r2SCAN+rVV10 gives a wurtzite Al$_{0.67}$Sc$_{0.33}$N(0001) film sandwiched between two Mo(110) electrodes under short-circuit boundary conditions (8 cation planes thick, ordered alloy with zigzag chains of the rarer cation, bcc Mo strained to fit the film, abrupt single-domain model, with 1/3 H added for each outermost cation at its top interface, polarized away from the top interface) (remark: not checked against measurements) a film-center-to-bulk ratio of out-of-plane polarization of 102 %.